1. RbBrF2 (R-3m), -2.25% (0001) biaxial strain: vdW-DF-cx volume 26 Å³/atom
2. ordered W0.5Mo0.5S1.5Se0.5 (P3m1), P = 1 GPa: r²SCAN+rVV10 volume 18 Å³/atom
3. CdHg5Te6 (P3m1), -0.8% [0001] uniaxial strain: DFT-PBEsol volume 34 Å³/atom
4. GaB4P5 (R3m): DFT-r2SCAN volume 13 Å³/atom